Simulation summary

| crystal | space group | case | theory | remark | result |
|---|---|---|---|---|---|
| titanium interstitial in amorphous Ta75Si25 | - | relaxed from the largest voids, mean over sites | PBEsol on r²SCAN geometries | the same calculation in r2SCAN missed its lab check; a learned potential made the glass; single hops understate the barrier to diffusion | barrier of the easiest single hop 1.12 eV; solution energy at the easiest hop's saddle (against bulk Ti) 2.10 eV |
| the reaction SiHCl* → SiCl* + H* on W(110) | - | - | rev-vdW-DF2 | - | Si-H distance in the transition state (breaking bond) 1.95 Å; magnitude of the transition state's imaginary frequency (rigid slab) 423 cm-1; net Bader charge on the adsorbate in the transition state -0.50 e; zero-point correction to the forward barrier -0.05 eV |
| aqueous equilibrium [MoO(OH)3(H2O)] + Cl⁻ + H⁺ ⇌ [MoOCl(OH)2(H2O)2] | - | - | LC-ωPBE-D3(BJ)/SMD//B3LYP-D4 with no outer waters and a literature proton hydration energy | not checked against measurements, and ωB97M-V/SMD's mean absolute error on binding constants is 8.1 log units | log10 of the equilibrium constant at 25 °C 9.5 |
| amorphous Al2O3 between TaN(001) electrodes | - | model's 39 N atoms bonded to six Ta in the electrode in a stack | PBEsol on r²SCAN geometries | atoms' shifts narrowly missed their lab check; one small model of the interface; the stack has a lower, rebuilt form | mean initial-state N 1s binding-energy shift (relative to the mean line inside the electrode) 0.10 eV; lowest initial-state N 1s binding-energy shift (relative to the mean line inside the electrode) -0.54 eV; highest initial-state N 1s binding-energy shift (relative to the mean line inside the electrode) 0.41 eV |
| wurtzite ZnO doped with 50% Mg on the cation sites | - | (0001) film at +2% biaxial strain, one quasi-random Zn24Mg24O48 cell, lowest unconstrained path found for polarization reversal in 48 formula units | HSE06 on r²SCAN+rVV10 geometries | - | computed band gap (at the transition state) 3.71 eV |
| neutral Rh atom interacting with a neutral Cs atom in vacuum | - | lowest electronic state found, relative to the separate atoms | scalar-relativistic CCSD(T) | not checked against measurements; less sure, as one determinant describes the pair poorly | interaction energy (0.9 Å apart) 436.4 eV |
| gas-phase reaction V(NtBu)(NMe2)3 → V(NtBu)H(NMe2)2 + MeN=CH2 | - | - | ωB97M-V//PBE0-D3(BJ) | not checked against measurements | reaction enthalpy at 298 K 166.2 kJ/mol; Gibbs energy of reaction at 298 K and 1 bar 111 kJ/mol; Gibbs energy of reaction at 500 K and 1 bar 71 kJ/mol; Gibbs energy of reaction at 700 K and 1 bar 33 kJ/mol |
| bare Cu(111) versus methylated amorphous SiO2 (a model of SiOCH), with 2.8 Si-CH3 and 1.4 OH per nm² | - | initial uptake of RuO4 after the inhibitor 2,2,6,6-tetramethyl-3,5-heptanedione (enol) (100 Pa; a layer with a one-molecule gap in each cell wherever it stays), precursor at 10 Pa | transition-state theory on r²SCAN+rVV10 (no better than guessing on published processes) | this method missed its lab check on sticking probabilities; first steps on ideal surfaces, not a film's selectivity; one patch of a glass that a learned potential made; the slab may have a lower form; this approach missed its lab check on selectivity; uptake on Cu(111) may be too high; uptake on SiOCH may be too low | log10 of the uptake rate on Cu(111) over that on SiOCH (150 °C) 13.2; log10 of the uptake rate on Cu(111) over that on SiOCH (250 °C) 11.5; log10 of the uptake rate on Cu(111) over that on SiOCH (350 °C) 10.2 |
| clean (001) surface of silicon with 2×1 periodicity | - | reaction NH3(g) → NH2* + H* (dissociative adsorption; NH2 goes to the Si atom and H to the Ge atom) at the two atoms of one dimer (bare Si and bare Ge), 2.36 nm² cell | transition-state theory on RPBE//r²SCAN+rVV10 | r2SCAN+rVV10 missed its lab check on barriers | log10 of the rate of crossing the barrier in s⁻¹ (from the gas at 1 Torr, per free site, 400 °C) 1.3; log10 of the rate of crossing the barrier in s⁻¹ (from the gas at 1 Torr, per free site, 600 °C) 1.5; log10 of the rate of crossing the barrier in s⁻¹ (from the gas at 1 Torr, per free site, 800 °C) 1.7; log10 of the rate of crossing the barrier in s⁻¹ (from the gas at 1 Torr, per free site, 1000 °C) 1.9; log10 of the rate constant of crossing the barrier in s⁻¹ (from the adsorbed state, 400 °C) 4.7; log10 of the rate constant of crossing the barrier in s⁻¹ (from the adsorbed state, 600 °C) 6.5 |
| breakup of the free negative ion ZrCl4(C2H4)⁻ into ZrCl3(C2H4) and Cl⁻ fragments | - | - | ωB97M-V//ωB97X-D3(BJ) | not checked against measurements | dissociation energy at 0 K 2.51 eV |
| C replacing O near the amorphous SiO2/amorphous InGaZnO4 interface (structural model 2) | - | 4.0 Å into the amorphous InGaZnO4 from interface 1 | TASK | one site in one model; a metastable level in HSE06; includes a wider rearrangement of the stack; an unsure charge correction; the same calculation in HSE06 missed its lab check | transition level above valence band of amorphous InGaZnO4 (+3/+2) 1.11 eV |
| HfAl2O5 in non-crystalline form | - | reaction Hf-O + H2O → Hf-OH + H-O of one molecule with one Hf-O bond, at one 2.23 Å bond picked as typical, with the attacked Hf bonded to 5 O, and the leaving O to 1 Al and 2 Hf at angles of 100° and 140° to the bond | r²SCAN+rVV10 | a learned potential made the glass; other bonds change too; the molecule falls apart with no barrier | zero-point correction to the reaction energy (from the free gas and the empty glass) 0.14 eV |
| gas-phase abstraction Ir(acac)(CO)2 + OH → Ir(CH3C(O)CHC(CH2)O)(CO)2 + H2O | - | acac: acetylacetonate | transition-state theory with Eckart tunneling on PW6B95-D3(BJ)//ωB97X-D3(BJ) | not checked against measurements | log10 of the rate constant in cm³ molecule⁻¹ s⁻¹ (100 °C, high-pressure limit) -11.9; log10 of the rate constant in cm³ molecule⁻¹ s⁻¹ (200 °C, high-pressure limit) -12.0; log10 of the rate constant in cm³ molecule⁻¹ s⁻¹ (300 °C, high-pressure limit) -12.1; log10 of the rate constant in cm³ molecule⁻¹ s⁻¹ (400 °C, high-pressure limit) -12.1 |
| α-Al2O3 (surface orientation (0001), no adsorbates) | - | ordered monolayer of the sulfonic acid C6H6O3S (R-SO3H → RSO3* + H*, R = phenyl, H* on a surface anion), 5.11 molecules per nm², 2 per cell | r²SCAN+rVV10 on rev-vdW-DF2 geometries | not checked against measurements; includes a rearrangement of the surface | reaction energy per molecule (from the uncoated surface and the gas, negative if favourable) -2.94 eV |
| dissociation of gaseous OsO2F2⁺ into OsO2F and F⁺ | - | - | ωB97M-V//ωB97X-D3(BJ) | not checked against measurements | dissociation energy at 0 K 10.18 eV |
| copper cluster containing 5 atoms, supported on aluminum(111) | - | lowest form found, unreacted with the surface | RPBE | the same calculation in r2SCAN+rVV10 missed its lab check | binding energy per atom against isolated adatoms (positive if bound) 0.36 eV; energy to detach one atom as an isolated adatom 0.51 eV; energy per atom relative to the bulk metal 0.23 eV; binding energy per atom against free atoms (positive if bound) 2.81 eV; energy to split into adsorbed clusters of 3 and 2 atoms 0.61 eV |
| bare monoclinic WO3(001) | - | ordered monolayer of the alcohol C12H26O (R-OH → RO* + H*, R = dodecyl, H* on a surface anion) | rev-vdW-DF2 | this kind of calculation missed its lab check; at one density or more, protons moved, so the layer isn't quite the equation's product | packing density with the lowest energy per molecule (out of 1.84 and 3.69) 3.69 molecules/nm² |
| β-gallium oxide | C2/m | vacant O site (VO), on the O site with 3 Ga neighbours at a mean 1.91 Å, net spin 1 μB at charge +1 and 0 μB at charge 0, in a metastable form at charge 0 | r2SCAN | one charge is never the lowest (negative U); such barriers missed their lab check, and real ones can be far lower | Marcus capture barrier (electron capture at charge +1) 0.00 eV |
| H-loss channel forming NbH4⁻ in DEA to gaseous NbH5 | - | - | r²SCAN-D4//ωB97X-D3(BJ) | not checked against measurements | thermochemical threshold energy at 0 K 0.60 eV |
| Cu | Fm-3m | P on Cu's site at the coherent twin boundary on (111) | r2SCAN | this method missed its lab check | change in the fault energy per 1% of sites (estimated for a dilute random solution) -6.4 mJ/m² |
| gaseous TeHCl | - | name: chlorohydridotellurium | PBE0-D3(BJ)//ωB97X-D3(BJ) | this method's mean absolute error is over its lab check's limit | adiabatic electron affinity 1.74 eV |
| interstitial chlorine just below the silicon-terminated (111) surface of NiSi2 | - | 2.0 Cl atoms/nm², most stable site 2.58 to 5.16 Å deep | rev-vdW-DF2 | a whole plane shifted sideways, so it may depend on the slab's size | largest displacement of a host atom 0.76 Å; strain energy of the host lattice 4.04 eV |
| am-InGaZnO4 | - | O atom (bonded to 1 In, 1 Ga and 1 Zn; 3.08 Å from the defect) at an O vacancy holding two H (charge 0; as two H on metals; the missing O was bonded to 2 In, 1 Ga and 1 Zn; nearest metals Ga at 2.1 Å, In at 2.2 Å, Zn at 2.3 Å, In at 2.5 Å and Zn at 3.2 Å) | LAK on r²SCAN geometries | such values missed their lab check; a learned potential made the glass | quadrupole coupling C_Q of ¹⁷O 5.58 MHz |
| gas-phase reaction Al(NHMe)3 → AlH(NHMe)2 + HN=CH2 | - | - | ωB97M-V//PBE0-D3(BJ) | not checked against measurements | reaction enthalpy at 298 K 177.4 kJ/mol; Gibbs energy of reaction at 298 K and 1 bar 130 kJ/mol; Gibbs energy of reaction at 500 K and 1 bar 96 kJ/mol; Gibbs energy of reaction at 700 K and 1 bar 63 kJ/mol |